Calculated properties

compound, symmetry, case, method, remark, result, measured
AgNO₂, "Imm2, orthorhombic", "+2.4% strain along the [100] axis, no transverse cell relaxation", DFT (LDA), -, electron band mass 1.41 m_e, -
InCuO₃, "R3m, rhombohedral", -, revPBE, doubtful: it includes the strain energy of another functional's geometry, formation energy from the elements -0.80 eV/atom, -
Pt₃PdSiGe₃, "Pm, monoclinic", +1.6% (010) biaxial strain, SevenNet-l3i5 (machine-learned potential), -, atomic volume 16.6 A^3/atom, -
TiHfCSi, "R3m, rhombohedral", +1.5% (0001) biaxial strain, DFT-PBE, -, atomic volume 14.7 A^3/atom, -
CdSnO2, P4mm, -, PBE+D3(BJ), -, mass per unit volume 6.398 g/cc; mean nearest-neighbour distance 2.220 Å; a 3.972 Å; unit-cell parameter c 4.327 Å; mean Cd-site bond distance (CN = 4) 2.230 Å, -
V₅B₂Si T2 phase, -, -2% (001) biaxial strain, DFT-PBEsol, -, electronic density of states near the Fermi level (within about 0.4 eV) 0.457 states/eV per atom; strain energy 15.64 meV per atom; average in-plane stress (tensile positive) -11.57 GPa, -
HfZr2Se6, -, sheet, DFT (LDA), -, ionisation energy 5.62 eV, -
ordered Hf₀.₅Zr₀.₅Se₂, "I4̄m2, tetragonal", -, PET-OMat-S (machine-learned potential), without LO-TO splitting, highest optical phonon frequency at Γ 195 cm⁻¹, -
ScPb2SbO6, P4/mmm, -2% uniaxial strain along [110], DFT-PBEsol, -, calculated Eg 2.06 eV, -
In2GaAlS6, R3, R3 order with 100% unlike pairs, PET-OMat-S (machine-learned potential), -, energy relative to the R3 ordering with 75% unlike pairs 1.210 meV per atom, -
ZrHf₄CN₄, "R3m, rhombohedral", -, PET-OMat-S (machine-learned potential), -, bulk modulus B 240 GPa, -
AgI, Fm-3m, "+1.6% biaxial strain in the (001) plane, other dimensions held", HSE06@PBE, -, calculated Eg 1.51 eV, unstrained AgI (cubic): band gap 2.8 eV